DFT-r2SCAN predicts that Co2Si-type dinickel germanide(001) (Ni-terminated, with Ge beneath) has a mean in-plane tensile surface stress of 2.5 N/m.
DFT-r2SCAN gives Zr₃ScN(110) in Pm-3m (terminated by a half-occupied layer of Zr, with ScZrN beneath) a mean in-plane tensile surface stress of 1.1 N/m.
DFT-r2SCAN predicts that the (001) surface of NbCoB2 in Pnma (ending in B over Nb) has a mean in-plane tensile surface stress of 1.9 N/m.
r²SCAN+rVV10 predicts that the (10-110) surface of Ca4MgSe5 in R-3m (ending in Ca4MgSe5 over Ca4MgSe5) has a mean in-plane tensile surface stress of 1.0 N/m.
DFT-r2SCAN predicts that In₅Ag₂Mg₄(10-1) in P2/m (In-terminated, with Mg beneath) has a mean in-plane tensile surface stress of 0.7 N/m.
DFT-r2SCAN gives L21 SnPd₂Y(110) (SnPd2Y-terminated, with SnPd2Y beneath) a mean in-plane tensile surface stress of 2.8 N/m.
DFT-r2SCAN gives AlGa₂Co(010) in Cmcm (Al-terminated, with 2 Ga beneath) a mean in-plane tensile surface stress of 2.7 N/m.
DFT-r2SCAN predicts that the (010) surface of orthorhombic ZnSb in Pbca (ending in Zn over Sb) has a mean in-plane tensile surface stress of 0.0 N/m.
DFT-r2SCAN gives tetragonal MnRh₂Sb(112) (MnRh2Sb-terminated, with MnRh2Sb beneath) a mean in-plane tensile surface stress of 2.3 N/m.
DFT-r2SCAN gives the (110) surface of FeGe2 in Fm-3m (ending in half a plane of FeGe2 over FeGe2) a mean in-plane tensile surface stress of 1.4 N/m.
DFT-r2SCAN predicts that β-zirconium monosilicide(010) in Cmcm (Si-terminated, with Zr beneath) has a mean in-plane tensile surface stress of 1.9 N/m.
r²SCAN+rVV10 gives SnSr₂BaO(001) in P4/mmm (terminated by a half-occupied layer of Sr₂O, with BaSn beneath) a mean in-plane tensile surface stress of 0.6 N/m.